Calculated properties

Calculations on the step from cyclo[C(C(CH)(CH$_2$))CCHC(CH$_2$)CHCH]* and O* (initial state) to cyclo[C(C(C)(CH$_2$))CCHC(CH$_2$)CHCH]* and OH* (final state) on the Ru(10$\bar{1}$5) facet with RPBE//rev-vdW-DF2 yield an activation energy relative to the separately adsorbed reactants of 1.71 eV.
Calculations on the reaction MoO$_2$(C$_2$H$_5$)Br* + H* → MoO$_2$Br* + C$_2$H$_6$* on the Mo(110) surface with RPBE//rev-vdW-DF2 (remark: the saddle is only one stage's, and another may be higher; DFT didn't follow the whole path) yield an activation energy relative to the separately adsorbed reactants of 1.38 eV.